Simulation summary

| Compound | System | Method | Remark | E_ea relative to the bulk conduction-band edge (mean of both sides) [eV] |
|---|---|---|---|---|
| vacuum-separated ZrO₂ (001) slab containing 6 cation planes and constructed from the tetragonal structure (space group P42/nmc) | HCl adsorbed on both surfaces at 2 per 26 Å² each, indexed to lattice parameters 3.6, 3.6 and 5.2 Å | HSE06 on r2SCAN+rVV10 geometries | not checked against measurements; sensitive to the arrangement of H; the k-mesh can miss a band edge | 4.28 |
| vacuum-separated HfO₂ (100) slab containing 6 cation planes and constructed from the nonpolar orthorhombic structure (space group Pbcn) | orientation given in the axes of a 4.9 × 5.7 × 5.2 Å cell, both faces clean | r2SCAN+rVV10 | not checked against measurements; the k-mesh can miss a band edge | 2.75 |